At the r2SCAN molecular dynamics level, the recoil ejection of Br from the surface of amorphous InGaZnO4 loaded with 1.7 nm⁻² HBr, starting from the bare surface (kick along the outward normal to the Br atom, which has 1 Br-Ga bond to the surface and lies 0.52 Å below the highest atom, 1.16 nm² cell at 0 K, one trajectory after a recoil of 4.917 eV) (remark: a learned potential made the glass) shows a local magnetic moment in the atomic spheres of the Br at 16.3 fs of 0.00 Bohr magnetons, a local magnetic moment in the atomic spheres of the Br at 32.8 fs of 0.00 Bohr magnetons, a local magnetic moment in the atomic spheres of the Br at 52.3 fs of 0.00 Bohr magnetons, a local magnetic moment in the atomic spheres of the Br at 76.3 fs of 0.00 Bohr magnetons, a local magnetic moment in the atomic spheres of the Br at 104.8 fs of 0.34 Bohr magnetons and a local magnetic moment in the atomic spheres of the Br at 139.3 fs of 0.41 Bohr magnetons.